Relaxed structures from a DFT study of Mo substituting for Al at the coincidence interface of NiAl(110) with bcc Ta(110)

They can include metastable forms and reference structures, such as a clean host or a free molecule. Learned potentials proposed many of the starting structures, and made any amorphous part.

A slab (Al47MoNi48Ta36), relaxed in r2SCAN with the first 21 atoms held:
132
Lattice="8.5906 0 0 2.8635 8.0993 0 0 0 36.48" pbc="T T F"
Ta 1.503 1.775 13.38
Ta 4.367 1.775 13.38
Ta 7.23 1.775 13.38
Ta 3.086 4.408 13.448
Ta 5.95 4.408 13.448
Ta 8.814 4.408 13.448
Ta 4.67 7.041 13.38
Ta 7.533 7.041 13.38
Ta 10.397 7.041 13.38
Ni 1.654 0.359 15.676
Ni 4.518 0.359 15.676
Ni 7.381 0.359 15.676
Al 3.048 2.416 15.734
Al 5.911 2.416 15.734
Al 8.775 2.416 15.734
Ni 1.654 4.408 15.704
Ni 4.518 4.408 15.704
Ni 7.382 4.408 15.704
Al 3.125 6.4 15.734
Al 5.989 6.4 15.734
Al 8.852 6.4 15.734
Mo 10.722 7.107 4.807
Ta 3.089 0.326 6.444
Ta 5.971 0.335 6.394
Ta 4.999 3.047 6.438
Ta 4.013 5.778 6.387
Ta 6.899 5.787 6.446
Ta 2.212 3.002 6.455
Ta 7.783 3.086 6.452
Ta 0.26 0.419 6.576
Ta 9.731 5.696 6.573
Ta 4.064 1.689 8.704
Ta 6.909 1.715 8.732
Ta 3.094 4.389 8.719
Ta 5.94 4.416 8.692
Ta 4.979 7.099 8.732
Ta 7.851 7.113 8.736
Ta 1.223 1.719 8.768
Ta 8.78 4.381 8.751
Ta 10.708 7.107 8.838
Ta 5.028 3.074 11.025
Ta 4.006 5.732 11.045
Ta 6.867 5.734 11.04
Ta 9.725 5.737 11.049
Ta 0.23 0.355 11.101
Ta 3.089 0.359 11.085
Ta 5.953 0.359 11.095
Ta 2.166 3.079 11.053
Ta 7.898 3.067 11.055
Al 0.222 0.359 17.73
Al 3.086 0.359 17.73
Al 5.95 0.359 17.73
Ni 1.645 2.361 17.747
Ni 4.508 2.36 17.747
Ni 7.371 2.36 17.745
Al 3.086 4.409 17.748
Al 5.95 4.409 17.748
Al 8.813 4.409 17.748
Ni 4.528 6.456 17.746
Ni 7.391 6.457 17.747
Ni 10.255 6.456 17.747
Ni 1.654 0.36 19.77
Ni 4.517 0.359 19.771
Ni 7.381 0.359 19.77
Al 3.083 2.384 19.771
Al 5.947 2.384 19.771
Al 8.809 2.384 19.77
Ni 1.654 4.409 19.773
Ni 4.519 4.408 19.771
Ni 7.38 4.409 19.771
Al 3.09 6.434 19.77
Al 5.951 6.434 19.771
Al 8.815 6.434 19.771
Al 0.222 0.36 21.798
Al 3.083 0.36 21.8
Al 5.951 0.359 21.8
Ni 1.652 2.382 21.791
Ni 4.517 2.377 21.793
Ni 7.381 2.38 21.795
Al 3.087 4.408 21.794
Al 5.949 4.409 21.795
Al 8.811 4.41 21.794
Ni 4.517 6.439 21.795
Ni 7.381 6.442 21.793
Ni 10.246 6.436 21.791
Ni 1.646 0.36 23.829
Ni 4.517 0.36 23.824
Ni 7.388 0.361 23.829
Al 3.079 2.382 23.821
Al 5.956 2.385 23.822
Al 8.811 2.387 23.822
Ni 1.654 4.41 23.815
Ni 4.515 4.403 23.817
Ni 7.383 4.417 23.817
Al 3.086 6.433 23.822
Al 5.942 6.435 23.822
Al 8.819 6.438 23.821
Ni 4.518 2.37 25.836
Al 3.086 4.405 25.834
Al 5.949 4.41 25.827
Al 8.812 4.416 25.834
Ni 7.38 6.45 25.836
Al 0.222 0.361 25.867
Al 3.064 0.36 25.852
Al 5.97 0.361 25.852
Ni 1.637 2.382 25.863
Ni 7.397 2.39 25.874
Ni 4.5 6.431 25.874
Ni 10.261 6.439 25.863
Ni 4.517 0.361 27.823
Al 3.094 2.388 27.846
Al 5.937 2.387 27.85
Ni 1.653 4.41 27.823
Ni 4.519 4.412 27.834
Ni 7.379 4.409 27.834
Al 5.96 6.434 27.85
Al 8.804 6.433 27.846
Ni 1.639 0.358 27.905
Ni 7.395 0.364 27.905
Al 8.817 2.37 27.923
Al 3.081 6.451 27.923
Ni 1.757 2.423 29.766
Ni 4.514 2.392 29.776
Ni 7.283 2.41 29.766
Ni 4.614 6.411 29.766
Ni 7.384 6.43 29.776
Ni 10.141 6.399 29.766
Al 3.105 0.363 29.948
Al 5.929 0.359 29.948
Al 3.092 4.432 29.95
Al 8.806 4.389 29.95
Al 5.949 4.411 29.973
